- La₂Ag (P4/mmm, #123): AM05 density of states within about 0.2 eV of the Fermi level 1.401 states/eV per atom
- PdCu₄Au (F4̄3m, #216): GGA-PBEsol density of states within about 0.2 eV of the Fermi level 0.440 states/eV per atom, shear modulus (Hill average) 55.86 GPa, Young's modulus (Hill average) 151.2 GPa, elastic constant C11 230.2 GPa, elastic constant C12 143.7 GPa, elastic constant C44 66.30 GPa
- Ni₃IrY₂ (R3̄m, #166): SOGGA11 density of states within about 0.2 eV of the Fermi level 1.002 states/eV per atom
- Zr4Nb3 (I4/mmm), on the lattice of Ta4Nb3: r²SCAN+SOC density of states within about 0.2 eV of the Fermi level 1.593 states/eV per atom
- Ru₇Ti (Fm3̄m, #225): GGA-PBEsol (remark: doubtful) density of states within about 0.2 eV of the Fermi level 1.067 states/eV per atom
- InAlLa₂Ba₄O₂ (I4/mmm, #139): r²SCAN density of states within about 0.2 eV of the Fermi level 0.734 states/eV per atom
- Zn₂Ni₃Y (P6/mmm, #191): HISS density of states within about 0.2 eV of the Fermi level 0.383 states/eV per atom
- Zn₅Rh₃ (Cmmm, #65): HSE density of states within about 0.2 eV of the Fermi level 0.208 states/eV per atom